DFT results

hexagonal AlZr6Sn (P-6m2) by MS-B86bl → volume per atom 21.7 A^3/atom
monoclinic LuScTa2O8 (C2) by MACE-MPA-0 (machine-learned potential) → G_Hill 63.43 GPa, Young's modulus (Voigt–Reuss–Hill average) 168.3 GPa, Poisson's ratio from the Hill-averaged bulk and shear moduli 0.327, longitudinal sound velocity vl (polycrystalline) 5.410 km s⁻¹, transverse sound velocity vt of the polycrystalline aggregate 2.746 km s⁻¹, ΘD (elastic) 403.9 K
Ta2O5 (Pmmn), -1.6% biaxial strain in the (100) plane by DFT-r2SCAN → E_strain 9.102 meV/atom, average in-plane stress (tensile positive) -7.134 GPa
W3MoS5Se3 (P3m1), -0.8% uniaxial strain along [11-20] by rVV10 → E_strain 0.759 meV/atom, uniaxial tensile stress (negative in compression) -1.565 GPa